Calculations on zinc blende GaN co-doped with 8.33% Ca and 4.17% Nb on the cation sites (fully relaxed, single Ga42Ca4Nb2N48 SQS) with r2SCAN+rVV10 (remark: not checked against measurements) yield an energy referenced to the wurtzite polymorph of 67.5 meV per formula unit.

Calculations on the vacancy–aluminum complex (V_O–Al_Si) in tetragonal ZrSiO4 [I41/amd] (ground-state configuration in each charge state) with DD-r2SCAN (remark: not checked against measurements) yield a relaxation volume ΔV_rel of the +1 charge state, Fermi energy at the valence band edge of 3.3 Å3, a defect relaxation volume in charge state +1 at EF = E_CBM of 7.6 Å3, a dE_f/dε_∥ ((001) biaxial strain, tension positive, charge state +1, EF = E_VBM) of -51 meV/%, a strain derivative of the defect formation energy for uniaxial stress along [100] (tensile strain positive), charge state +1, EF at the VBM, minimum over defect orientations of -97 meV/% and a max. dE_f/dε over orientations (uniaxial stress ∥ [100], tensile ε > 0, q = +1, EF = E_VBM) of 49 meV/%.

With r2SCAN molecular dynamics, we obtain for the recoil ejection of SiF3 from the surface of Si(100)-(2×1), with one H on each dimer atom, then modified (added HF: 5.1 per nm²) (kick along the outward normal to the group SiF3 as a whole, which has 1 Si-Si bond to the surface and whose Si lies 1.48 Å below the highest atom, 1.18 nm² cell at 0 K) (remark: this method missed its lab check on differences between elements' cohesive energies; the threshold for a recoil of one of its atoms alone could be quite different) a threshold recoil energy of 5.25 eV and a ratio of threshold recoil energy to frozen-atom removal energy of 1.62.

With TASK, we obtain for W on Ga's site with added H near the interface of amorphous Al2O3 on β-Ga2O3(-201) (β-Ga2O3, d = 7.0 Å from interface 1) (remark: one site in one model; shallow levels aren't counted; the passivant doesn't stay bonded at the defect; its depth differs with its charge) a stable charge state q for EF at valence-band maximum of β-Ga2O3 of 4 e and a favoured charge state q at EF = E_CBM of β-Ga2O3 of 0.00 e.

Calculations on a barium atom occupying a zinc lattice site in wurtzite ZnO [P63mc] (neutral charge state, defect density 1×10²⁰ cm⁻³) with PBEsol (partly with r2SCAN force constants) + T-matrix and Boltzmann transport (remark: the same calculation in r2SCAN missed its lab check; may not be converged in the phonon mesh) yield a κ_lat perpendicular to c at 300 K of 23.7 W m-1 K-1 and a κL ∥ c at 300 K of 27.7 W m-1 K-1.

With harmonic transition-state theory on r2SCAN+rVV10//rev-vdW-DF2, we obtain for the reaction Pt(PF3)2* → Pt(PF3)* + PF3* on Pt(111) (remark: the same calculation in rev-vdW-DF2 missed its lab check on barriers; the barrier may be far too high, as the top wasn't joined to the reactant; no saddle, as the path falls straight to the products) a log10(kf/s⁻¹) at 200 °C of 9.6, a log10(kf/s⁻¹) at 300 °C of 10.0, a log10(kf/s⁻¹) at 400 °C of 10.3 and a log₁₀(k_−1/s⁻¹), reverse step, per site with θ = 1 for each reacting adsorbate, T = 300 °C of 8.4.

Calculations on C2 adsorbed on Rh(211) precovered with 3.7 CHC per nm² (1.07 nm² cell) with optB88-vdW//rev-vdW-DF2 (remark: the same calculation in rev-vdW-DF2 missed its lab check on clean surfaces) yield a formation energy (reference species: CH4(g), H2(g)) of 3.70 eV and an E_ads − E_ads(clean surface), positive if weaker of 1.13 eV.

Calculations on Al diffusion along the Σ5 (001) twist grain boundary in fcc Ir with PBEsol (remark: the same calculation in r2SCAN missed its lab check) yield an activation energy for diffusion along [310] (including any defect formation energy) of 2.47 eV, an activation energy for diffusion along [-130] (including any defect formation energy) of 2.48 eV, a change in diffusion activation energy from bulk to boundary (direction of lowest activation energy) of -1.98 eV and a ΔQ + E_seg for the direction of lowest activation energy, with ΔQ = Qgb − Q_bulk of -2.23 eV.

Calculations on the etch step (*CH2)Si(CH3)3 + HF(g) + NH3(g) → *CH3 + NH3(g) + SiF(CH3)3(g) (HF breaking the last Si-C back bond, with NH3 as the proton's relay) on hydroxylated (101) face of α-cristobalite (SiO2) bearing 4.9 Q³ silanols per nm² (supercell cross-section 1.63 nm²) with r2SCAN+rVV10 (remark: the saddle covers only part of the step) yield a lower limit for the imaginary reaction-coordinate frequency of the activated complex of 1143 cm⁻¹.

Calculations on an arsenic atom occupying an indium lattice site in zincblende InP (overall spin moment 1 μB when the defect charge is +1, 0 μB when it is 0) with DD-r2SCAN yield a configuration-coordinate difference ΔQ between the q = +1 and q = 0 equilibrium geometries of 1.67 amu^½ Å and a maximum atomic displacement between charge states +1 and 0 of 0.08 Å.

Calculations on the silicon–fluorine complex (Si_Hf–F_O) in polar orthorhombic HfO2 [Pca21] (charge +1, at a 3-fold site of O, C1 symmetry, local vibrational mode: the 2nd highest of 3, mainly a stretch of O-Si) with r2SCAN yield a fractional contribution to the kinetic energy of the mode from one oxygen atom located 1.63 Å from the defect silicon of 0.47, a kinetic energy distribution (KED) fraction for the Si atom in the defect of 0.37 and a fractional contribution to the kinetic energy of the mode from one oxygen atom located 1.64 Å from the defect silicon of 0.11.

With HISS, we obtain for Mg on Ge's site in alpha-quartz GeO2 [P3121] (net spin 0 μB at charge 0 and 1 μB at charge -1, in a metastable form at charge 0) (remark: it has rearranged away from the named sites) a configuration-coordinate difference ΔQ between the q = 0 and q = -1 equilibrium geometries of 12.28 amu^½ Å and a maximum atomic displacement between charge states 0 and -1 of 0.91 Å.

With PBEsol ΔSCF on HSE06 geometries, we obtain for an N atom (bonded to 4 Ga at 1.95 to 1.97 Å; 3.2 Å from the defect's centre; 3.5 Å into the GaN from the interface) at an N vacancy (charge 0; spin moment 1 μB; 4.4 Å into the GaN from the interface) in a stack of SiO2-on-GaN heterostructure with (1-100) substrate orientation (remark: atoms' shifts narrowly missed their lab check; one small model of the interface) an initial-state component of the N 1s binding-energy shift, referenced to the average peak position inside the pristine GaN of 0.03 eV and a core-hole screening term in the nitrogen 1s photoemission shift from the mean line inside the GaN before the defect is introduced of -0.12 eV.

Calculations on CH2OH(ads) on Ru(0001) at a preadsorbed DMBD coverage of 1.3 nm⁻² (1.59 nm² cell, dmbd: 2,3-dimethylbutadiene) with r2SCAN+rVV10//rev-vdW-DF2 (remark: the same calculation in rev-vdW-DF2 missed its lab check on clean surfaces) yield an E_form (ref. CH4(g), H2O(g), H2(g)) of 0.92 eV.

Calculations on the ligand transfer F* + SiCl3(CH3) → Cl* + SiFCl2(CH3), which hands Cl to a top Sc atom (originally bonded to 5 F) on ScF3(100) at its fivefold site (1.62 nm² cell) with r2SCAN+rVV10 yield a zero-point energy correction to the activation barrier, relative to the adsorbed state of -0.01 eV, a zero-point correction to the apparent activation barrier, measured from the separated reactants of 0.02 eV, a zero-point energy contribution to the adsorption energy prior to reaction of 0.02 eV and a zero-point correction to ΔEr, non-interacting reactants to non-interacting products of 0.01 eV.

Calculations on the recoil ejection of N from the surface of pristine Mo(100) after an uptake of 2.5 N atoms nm⁻² (individual trajectory of nitrogen recoiling perpendicularly outward from the very top of the slab, initial kinetic energy 7.974 eV, 5 N–Mo bonds to the surface, 0 K, 0.79 nm² cell) with r2SCAN molecular dynamics yield a potential energy gain after 5.28 fs of 1.34 eV, a potential energy gain after 11.43 fs of 3.73 eV, a potential energy gain after 18.12 fs of 5.67 eV, a potential energy gain after 30 fs of 6.85 eV, a potential energy gain after 46.42 fs of 7.22 eV and a potential energy gain after 68.87 fs of 7.43 eV.